Calculated properties

[r2SCAN+rVV10] C5H5NS in P21/c: hull distance = 183 meV/atom, cohesive energy = 4.86 eV/atom, volumetric mass density = 1.50 g/cc
[r2SCAN] TaCoGa in P-62m: Ta 5d projected DOS at the Fermi level (states/eV per Ta atom) = 0.096, Co 3d projected DOS at the Fermi level (states/eV per Co atom) = 0.094, Ga 4s projected DOS at the Fermi level (states/eV per Ga atom) = 0.002, Ga 4p projected DOS at the Fermi level (states/eV per Ga atom) = 0.016
[HSE06] Cs2ZnS2 in Ibam: computed min. direct gap = 3.91 eV, computed band-gap energy (incl. SOC) = 3.80 eV
[r2SCAN] Li2Sr4Si4ON8 in P4/mnc: 3p-projected electron count per Si site in the occupied bands = 1.2, centroid of the occupied Si 3p PDOS (E_VBM = 0) = -5.11 eV, 2p-projected electron count per O site in the occupied bands = 5.4, centroid of the occupied O 2p PDOS (E_VBM = 0) = -2.59 eV, 2p-projected electron count per N site in the occupied bands = 4.7, centroid of the occupied N 2p PDOS (E_VBM = 0) = -2.80 eV
[HSE06] CaMgCoF6 in P-31c: computed band-gap energy = 5.25 eV
[r2SCAN] NiIrGa in C2/m: G-modulus = 85.6 GPa, Young's modulus = 228 GPa, Poisson ratio (ν) = 0.33, volumetric mass density = 13.8 g/cc, inverse volume compressibility = 229 GPa, A^U = 1.1
[r2SCAN] K3(CO3)2 in Pnnm: average Bader volume per K atom = 20.4 Å^3, average Bader volume per C atom = 3.2 Å^3, average Bader volume per O atom = 18.4 Å^3
[r2SCAN] Hf4ZnSnC2 in P-6m2: spectral reflectance R(λ) at 450 nm = 41 %, spectral reflectance R(λ) at 550 nm = 49 %, spectral reflectance R(λ) at 633 nm = 55 %, spectral reflectance R(λ) at 650 nm = 53 %